orthorhombic Bi$_{2}$W$_{2}$O$_{9}$ (Pbcn, No. 60), conduction-band electrons
functional: r2SCAN + spin-orbit coupling
Seebeck coefficient at 600 K (doping 1e+18 per cm³): -646 μV/K
Seebeck coefficient at 600 K (doping 1e+19 per cm³): -448 μV/K
Seebeck coefficient at 600 K (doping 1e+20 per cm³): -252 μV/K
Seebeck coefficient at 600 K (doping 1e+21 per cm³): -94 μV/K